DFT results

formula & case & method & remark & result \\
\hline
amorphous InGaZnO4 (cooled at 270 K/ps) & O atom (bonded to 2 In and 2 Ga at 1.89 to 2.23 Å), defect-free, quenched sample 3 & DFT (r2SCAN) & such values missed their lab check; a learned potential made the glass & ¹⁷O C_Q -2.00 MHz; quadrupole asymmetry parameter η 0.81 \\
AlCl3 adsorbed on amorphous SiO2 (F: 4.1 nm⁻²) & molecular adsorption, coverage 0.69 nm⁻² & HSE06-D3//r2SCAN+rVV10 & not checked against measurements; one small patch, and a learned potential made the glass; the surface is metastable, as it has a lower form & E_ads (vs. ½ Al2Cl6) -0.19 eV \\